Computed values

compound & space group & system & theory & mean outward relaxation of the nearest neighbours around the defect [Å] & maximum displacement of a host atom from its unrelaxed position [Å] \\
\hline
L11 PtPd & R-3m & neutral vacant Pt site, 32-atom simulation cell & PBEsol & -0.057 & 0.066 \\
cubic K & Im-3m & neutral vacancy, 32-atom simulation cell & PBEsol & -0.241 & 0.241 \\
trigonal ordered GaSe$_{0.75}$S$_{0.25}$ & P3m1 & neutral vacant Se site (site 3 of 3), 32-atom simulation cell & PBE+D3(BJ) & -0.217 & 0.224 \\
monoclinic Al1 Ga1 In1 P1 Sb2 & P2$_{1}$ & neutral Sb on the P site, 24-atom simulation cell & r2SCAN & 0.186 & 0.208 \\
orthorhombic ordered W$_{0.125}$Mo$_{0.875}$N & Pmm2 & neutral vacant N site (site 3 of 4), 32-atom simulation cell & r2SCAN & -0.022 & 0.055 \\
orthorhombic Ga2 Pt2 Sc1 Ta1 & Pmc2$_{1}$ & neutral vacant Pt site (4-fold site), 24-atom simulation cell & r2SCAN & -0.578 & 1.025 \\
orthorhombic As1 Ru1 Sb1 & Pmn2$_{1}$ & neutral vacant As site, -1% biaxial strain in the (010) plane of the ordered structure, 24-atom supercell & PBE & -0.001 & 0.261 \\
monoclinic C1 Si3 & Pm & neutral vacant Si site (site 2 of 9), 24-atom simulation cell & PBEsol & -0.501 & 1.143 \\
trigonal ordered Cd$_{0.5}$Zn$_{0.5}$O & P3m1 & neutral vacant O site (next to 1 Cd and 3 Zn), 32-atom simulation cell & r2SCAN & -0.094 & 0.468 \\
rhombohedral Ag1 Au3 & R-3m & neutral vacant Au site (site 4 of 4), 32-atom simulation cell & PBEsol & -0.032 & 0.068 \\
trigonal Al1 Ga5 P6 & P3m1 & neutral P on the Ga site (site 2 of 5), 36-atom simulation cell & PBE & 0.042 & 0.084 \\
tetragonal ordered In$_{0.25}$Al$_{0.75}$As & P-4m2 & neutral vacant As site (next to 2 Al and 2 In), 32-atom simulation cell & PBE & -0.192 & 0.500 \\
orthorhombic Al5 Ta3 & Pmmm & neutral vacant Al site (site 3 of 4), 32-atom simulation cell & PBE & -0.030 & 0.102 \\
monoclinic ordered Sn$_{0.4}$Ge$_{0.6}$Se$_{0.6}$Te$_{0.4}$ & Cm & neutral Te on the Sn site (6-fold site), 30-atom simulation cell & PBEsol & 0.079 & 0.254 \\
tetragonal ordered Mg$_{0.5}$Cd$_{0.5}$GeAs$_{2}$ & I-4 & neutral Ge on the Mg site, 32-atom simulation cell & PBE & -0.059 & 0.073 \\
rhombohedral ordered Hf$_{0.5}$Zr$_{0.5}$ & R-3m & neutral Hf on the Zr site, 32-atom simulation cell & PBEsol & -0.013 & 0.014 \\
monoclinic Al3 Ga2 In1 N6 & Cm & neutral vacant N site (site 2 of 6), 36-atom simulation cell & PBE & 0.006 & 0.136 \\
hexagonal ordered W$_{0.5}$Mo$_{0.5}$Se$_{2}$ & P-6m2 & neutral vacant Se site (next to 3 W), 24-atom simulation cell & r2SCAN+D3(BJ) & -0.078 & 0.094 \\
InBPAs & P3m1 & neutral As-on-P antisite, 36-atom cell & PBEsol & 0.081 & 0.081 \\
hexagonal F1 H4 P1 & P6$_{3}$mc & neutral vacant F site, 36-atom simulation cell & PBEsol & -0.693 & 0.693 \\
trigonal Ge2 Sb1 Sc1 Te5 & P3m1 & neutral Te on the Sb site, 36-atom simulation cell & rev-vdW-DF2 & 0.058 & 0.106 \\
rhombohedral N2 Sc1 Ti1 & R-3m & neutral Ti on the Sc site, 28-atom simulation cell & PBEsol & -0.043 & 0.043 \\
monoclinic Cd2 Mg1 O6 Zn3 & Cm & neutral vacant Cd site (site 2 of 2), 36-atom simulation cell & r2SCAN & 0.054 & 0.242 \\
MgAl3B8 & Pmmm & neutral Al vacancy (site 1 of 2), 48-atom cell & PBEsol & 0.011 & 0.106 \\